compound & space group & system & theory & displacement d$_{max}$ of the most displaced host atom [angstrom] \\
\hline
tetragonal CSi$_{3}$ & P$\bar{4}$m2 & neutral silicon-site vacancy (next to 2 C), supercell of 32 atoms & GGA-PBEsol & 0.521 \\
wurtzite CdTe & - & neutral tellurium self-interstitial, supercell of 36 atoms & r²SCAN & 1.522 \\
trigonal Ga$_{2}$AsSb & P3m1 & neutral gallium self-interstitial, supercell of 36 atoms & r²SCAN & 0.133 \\
Cd3SeTe2 & C2 & neutral Cu interstitial, 24-atom cell & r²SCAN & 1.268 \\